DFT results

* WAg (space group No. 51): rev-vdW-DF2 formation enthalpy 0.69 eV per atom
* Ge3Si3N8 (space group No. 6), -0.5% biaxial strain parallel to (100): DFT (PBEsol) longest N bond length in the first coordination shell 1.853 Å, ε⊥ (normal to the (100) plane) 0.418 %